Formula, Space group, Method, Remark, Energy of formation [eV/atom]
As2 In5 N1 P2, Cm, DFT (PBEsol), -, -0.09
Hg1 S2 Sn1, P-3m1, hybrid DFT (HSE06), doubtful: it includes the strain energy of another functional's geometry, -0.30
Hg1 S3 Te2 Zn4, Cm, optPBE-vdW, doubtful: it includes the strain energy of another functional's geometry, -0.58
Ag12 Al1 Sn3, P4/mmm, DFT (PBEsol), -, -0.04
Ag7 Au2 Pd1 Sn2, Cm, DFT (r2SCAN), doubtful: it includes the strain energy of another functional's geometry, -0.03
C2 Ti1 W1, P31m, TM, doubtful: it includes the strain energy of another functional's geometry, 0.00
Ga4 V2 Zr1, I4/mmm, hybrid DFT (HSE06), doubtful: it includes the strain energy of another functional's geometry, -0.49
Ni2GaGe2, Pmmn, r2SCAN+rVV10, -, -0.20
Cu4 Pd1 Y5, P4/mmm, SOGGA, doubtful: it includes the strain energy of another functional's geometry, -0.31
Pb6SnS7, R-3, DFT (PBEsol), -, -0.55
Li3 Mg1 Pd18 W2, I4mm, hybrid DFT (HSE06), -, -0.31
La1 Ni4 Sn2 Y1, P-6m2, PET-OMat-S (machine-learned potential), -, -0.51
Ga4 In4 Mg1, I4/mmm, DFT (r2SCAN), doubtful: it includes the strain energy of another functional's geometry, 0.06
cobalt sulfarsenide, P213, DFT (r2SCAN), -, -0.49
As1 Ba2 Bi2 Mg4 Sb1, Cm, GAM, -, -0.22
Cu1 Mo1, P4/mmm, optB86b-vdW, doubtful: it includes the strain energy of another functional's geometry, 0.24
Ga3 Pt1 Sr1, I4mm, DFT (PBEsol), -, -0.68
Cd1 I1 Sb1 Se2, C2/m, rev-vdW-DF2, doubtful: it includes the strain energy of another functional's geometry, -0.51
Pd8Te, I4/mmm, rVV10, doubtful: it includes the strain energy of another functional's geometry, -0.07
NbCoTe2, Cmce, DFT (LDA), doubtful: it includes the strain energy of another functional's geometry, -0.42
Bi4 Ce3 La1 Ni4, P-43m, PET-OMat-S (machine-learned potential), -, -0.62
Cd1 Mg1 S2, Cm, DFT (r2SCAN), -, -1.22
α-osmium tetraphosphide, -, r2SCAN+SOC, doubtful: it includes the strain energy of another functional's geometry, -0.44
Pd8 Se1 Te1, C2, hybrid DFT (HSE06), doubtful: it includes the strain energy of another functional's geometry, -0.29